DFT results

We ran r2SCAN meta-GGA on tetragonal Ti₅MoZn₄ in P4/mmm and found that its volume is 15.4 Å³/atom. When a (010)-oriented surface of orthorhombic IrCo in Pnma (film thickness 8.4 Å) is calculated with PET-OMat-S (machine-learned potential), the surface energy is 2.10 J/m2. We ran AM05 on the (001) surface of Ca2CdSb2 in Pnma (8.7 Å film) and found that its ionization energy is 2.89 eV. We ran DFT (PBEsol) on a (100) film of CeCu2Si2 (about 8 Å thick, with La for the outermost Ce) and found that its mean distance to the nearest neighbour is 2.476 Å, its height between the outermost atoms is 6.197 Å and its distance from a replaced site to the nearest atom of the rest of the film is 3.122 Å. We ran DFT (PBEsol) on a neutral Cu interstitial in monoclinic Ca₂Ru₃O₈ in C2/m (26-atom cell, chemical potentials of the pure elements) and found that its formation energy is 1.45 eV. When a (100)-cut slab of YZrGe (slab thickness of about 8 Å, surface indexed in the ordered cell) is calculated with DFT (PBEsol), the lattice constant a is 4.133 Å, the lattice constant b is 7.856 Å, the mean distance to the nearest neighbour is 2.841 Å and the height between the outermost atoms is 6.234 Å. When Ge-site Sb (site 4 of 12) in monoclinic ordered Sn₀.₁₂₅Ge₀.₇₅Si₀.₁₂₅ in Cm (1 of 36 replaced) is calculated with r²SCAN+SOC (remark: doubtful: it includes the strain energy of another functional's geometry), the substitution energy is 0.89 eV. We ran r2SCAN meta-GGA on Ti-site Mo (site 1 of 5) in tetragonal Ti₅Ga₁₁ in P4mm (with 20% molybdenum) and found that its density of states within about 0.4 eV of the Fermi level is 0.408 states/eV per atom, its spin polarisation near the Fermi level is 6.64 %, its net spin moment of the cell is 0.887 μB and its largest spin moment on one atom is 0.901 μB.